Simulation summary

1. Ag8InSn3 [Imm2, #44]: DFT (PBEsol) density of electronic states g(E) within roughly 0.4 eV on either side of the Fermi level 0.242 states/eV per atom, Hill shear modulus 26.42 GPa, VRH-averaged elastic modulus E 72.30 GPa, ω_max(Γ) of the simulation cell 147.5 1/cm, enthalpy of mixing ΔH_mix from the Cmcm end members Ag2In and Ag2Sn -6.859 meV/atom, ν_VRH 0.368